First-principles data

| compound | space group | case | method | work function [eV] |
|---|---|---|---|---|
| (1 0 0) tetragonal NbVB surface | No. 139 | slab thickness = 9.9 Å | SCAN+rVV10 | 4.09 |